Ta2S5 [C2/m]; r²SCAN+rVV10; formation energy -1.05 eV per atom
Mg2CoSe3 [Pmn21]; r²SCAN+rVV10; formation energy -1.06 eV per atom
HfSn2O6 [P21/c]; r²SCAN+rVV10; formation energy -2.56 eV per atom
PtV2Te3 [P21/m]; r²SCAN+rVV10; formation energy -0.39 eV per atom
BaLa5Ga3 [P-1]; r²SCAN; formation energy -0.47 eV per atom
monoclinic zinc diarsenide, nonmagnetic calculation; r²SCAN+rVV10; formation energy -0.20 eV per atom; vs lab value: ZnAs2 (P21/c): formation enthalpy -41.8 kJ/mol, or -0.144 eV/atom (single crystal, 298.15 K)
Cu2BeO3 [I-4m2]; HSE06; formation energy -1.40 eV per atom
Mn2VS4 [Imma]; r²SCAN+rVV10; formation energy -1.07 eV per atom
Ta5F [P2/c], no spin; r²SCAN; formation energy -0.60 eV per atom
MgScN [P4/nmm]; r²SCAN; formation energy -1.32 eV per atom
LaVMn2 [P2/c]; r²SCAN; formation energy -0.09 eV per atom
Sr4Co3RuO12 [Pnnm]; r²SCAN+U; formation energy -2.01 eV per atom